DFT results

Crystal	Symmetry	System	Theory	Remark	Highest optical phonon frequency at Γ [cm^-1]
ScLiIn$_2$	P4/mmm	-	MACE-MPA-0 (machine-learned potential)	doubtful: it relaxed to a cell whose proportions differ from the given one's by over 8%; without LO-TO splitting	261
B2 AgMg	-	-	r2SCAN	without LO-TO splitting	206
Sc$_2$HfIn	P4/mmm	-	HSE12s	without LO-TO splitting	202
TiCu6Al5	Cmmm	-	PBEsol	without LO-TO splitting	345
Mn$_3$FePb$_2$F$_{12}$	C2	-	SevenNet-l3i5 (machine-learned potential)	without LO-TO splitting	377
PbZn$_3$SeTe$_3$	Amm2	-	PET-OMat-S (machine-learned potential)	without LO-TO splitting	202
Ga$_2$Al$_3$NAs$_4$	R3m	-	SevenNet-l3i5 (machine-learned potential)	without LO-TO splitting	591
Sc$_2$Rh$_4$CdAl	P4/mmm	-	MACE-MPA-0 (machine-learned potential)	without LO-TO splitting	292
RbKZnS	F$\bar{4}$3m	-	SevenNet-0 (machine-learned potential)	without LO-TO splitting	107
Co$_3$Ni$_4$Pt	P2/m	-	EAM (force field)	without LO-TO splitting	306
Pb$_4$CdSe$_2$Te$_3$	I4mm	-	PET-OMat-S (machine-learned potential)	without LO-TO splitting	131
AlInSe$_2$	R3m	-	PET-OMAD-S (machine-learned potential)	without LO-TO splitting	339
V6WSi	Pm-3	-	SevenNet-0 (machine-learned potential)	without LO-TO splitting	252
Lu$_5$Se$_4$P	I4/mmm	-	PBEsol	without LO-TO splitting	359
IrGe	F-43m	-	HSE06	without LO-TO splitting	273
Cs2KVCl6	Fm-3m	-	MACE-MPA-0 (machine-learned potential)	without LO-TO splitting	278
MgCeNi$_2$P$_2$	P$\bar{3}$m1	-	r2SCAN	without LO-TO splitting	340
Ta$_5$Os	P4/mmm	-	PBEsol	without LO-TO splitting	192
Mg$_2$Cu$_2$Ga$_3$	C2/m	-	SevenNet-l3i5 (machine-learned potential)	without LO-TO splitting	230
Hf$_4$MoS$_8$Te$_2$	P3m1	-	rVV10	without LO-TO splitting	323
Au$_5$NiP	P4/mmm	-	HSE06	without LO-TO splitting	190
Mg2Co2Si	P4/mbm	-	PBEsol	without LO-TO splitting	428
C8H28F6N2O4V2	P-1	at 1 GPa	rVV10	without LO-TO splitting	3197
ZnIrBa₂O₆	#225	-	MACE-MPA-0 (machine-learned potential)	without LO-TO splitting	657